Measurements on AlP (F-43m) find a bulk modulus of 95 GPa. Calculations on 2H-AlP with r2SCAN yield a bulk modulus of 91 GPa.
With r2SCAN, we obtain for Na3BN2 in P21/c, monoclinic ((100) in-plane biaxial strain of +0.8%) a mean electron effective mass of 0.46 m_e.